N replacing Si near the interface of SiO2 on Si(001), 1.4 Å into the Si from interface 2, Si coordination 4; TASK (remark: one site in one model; the same calculation in HSE06 missed its lab check); energy of the 0/-1 charge transition level above the valence-band maximum of silicon 0.83 eV
Si dangling bond (backed by two Si and one O) with added O near the interface of HfO2/SiO2 on Si(001), depth 0.5 Å in the Si, lower (001) face against SiO2, interface 4; HISS (remark: one site in one model; one charge is only metastable; a lower structure may be missing; the passivant also bonds to other atoms; includes a wider rearrangement of the stack; the same calculation in HSE06 missed its lab check); energy of the 0/-1 charge transition level above the valence-band maximum of silicon -0.22 eV
B interstitial near the Si(001) interface with Si4O5N2, 0.5 Å into the amorphous Si4O5N2 from interface 2, bonded to 1 O + 2 Si at charge +1, bonded to 1 N + 1 O + 1 Si at charge -1; DFT (r2SCAN) (remark: one site in one model; one charge is only metastable; includes a wider rearrangement of the stack; its depth differs with its charge; the same calculation in HSE06 missed its lab check); energy of the +1/-1 charge transition level above the valence-band maximum of silicon 0.85 eV
N vacancy with added Cl near the Si3N4/Si(001) interface, z = 0.1 Å into Si, with z = 0 at interface 1; HISS (remark: one site in one model; the defect moves or rebonds away from this site; includes a wider rearrangement of the stack; the same calculation in HSE06 missed its lab check); energy of the +2/0 charge transition level above the valence-band maximum of silicon 0.31 eV